AsCaLi$_2$MgO$_8$P in No. 143 by GGA-PBEsol -> heat of formation -2.39 eV/atom
KSScTe in No. 25 by PET-OMAD-S (machine-learned potential) -> heat of formation -1.26 eV/atom
Li$_2$NbO$_6$Ta in No. 148, R$\bar{3}$ atomic arrangement with 0% mixed pairs by SevenNet-l3i5 (machine-learned potential) -> heat of formation -2.57 eV/atom
NbPSe$_4$ in No. 65 by AM05 -> heat of formation -0.18 eV/atom
VS in P-6m2 by MACE-MPA-0 (machine-learned potential) -> heat of formation -0.81 eV/atom [experimental value: VS (phase not stated): formation enthalpy -45 kcal/mol, or -0.976 eV/atom (298 K)]
CaNb$_2$Se$_6$ in No. 136 by GGA-PBE -> heat of formation -0.81 eV/atom
Co$_2$Si in No. 225, FM spin arrangement by GGA-PBE -> heat of formation -0.21 eV/atom [experimental value: Co2Si (Pnma): formation enthalpy -115.4 kJ/mol]
AlN$_3$Sc$_2$ in No. 71 by GGA-PBEsol (remark: doubtful: it includes the strain energy of another functional's geometry) -> heat of formation -1.78 eV/atom
GaLaZn in No. 187 by GGA-PBE (remark: doubtful: it includes the strain energy of another functional's geometry) -> heat of formation -0.51 eV/atom
HgNaSb in No. 194 by GGA-PBE -> heat of formation -0.22 eV/atom
BiSe$_4$Ta in No. 65 by MACE-MPA-0 (machine-learned potential) -> heat of formation -0.38 eV/atom
Mo$_2$S$_7$SeW$_2$ in No. 6 by LAK (remark: doubtful: it includes the strain energy of another functional's geometry) -> heat of formation -0.87 eV/atom
La$_2$NP in No. 123 by GGA-PBE -> heat of formation -1.19 eV/atom
Li3Cu2SbO6 in C2/m by AM05 -> heat of formation -1.32 eV/atom
c-In$_2$O$_3$ by r²SCAN (remark: doubtful: it includes the strain energy of another functional's geometry) -> heat of formation -1.87 eV/atom [experimental value: formation enthalpy -923 kJ/mol, or -1.913 eV/atom]
CSnTiV in No. 156 by GGA-PBEsol (remark: doubtful: it includes the strain energy of another functional's geometry) -> heat of formation 0.13 eV/atom
HfO$_8$Zr$_3$ in No. 71 by r²SCAN -> heat of formation -3.70 eV/atom
In3PAs2 in Imm2 by MACE-MPA-0 (machine-learned potential) -> heat of formation -0.25 eV/atom
Cu$_2$HgSiTe$_4$ in No. 40 by r2SCAN+D3(BJ) (remark: doubtful: it includes the strain energy of another functional's geometry) -> heat of formation -0.09 eV/atom
C$_3$N$_3$NbTi$_5$ in No. 156 by GGA-PBEsol (remark: doubtful: it includes the strain energy of another functional's geometry) -> heat of formation -1.35 eV/atom
As$_2$Br$_2$Na$_3$P in No. 42 by PET-OMAD-S (machine-learned potential) -> heat of formation -0.59 eV/atom
Al$_3$InO$_8$Zn$_2$ in No. 166 by GGA-PBE (remark: doubtful: it includes the strain energy of another functional's geometry) -> heat of formation -2.25 eV/atom
SbScTe$_3$ in No. 71 by GGA-PBE -> heat of formation -0.43 eV/atom
HfS$_2$Se$_2$W in No. 187 by LDA -> heat of formation -0.96 eV/atom